We ran HSE06 on a vacancy of C next to a vacancy of C in 4H-SiC (space group P63mc) (4H polytype, charge +1, spin 1/2, on the hexagonal site of C and the quasi-cubic site of C, about Cs symmetry) and found that its integrated spin density summed over all C sites is 0.33 electrons and its integrated spin density summed over all Si sites is 0.67 electrons.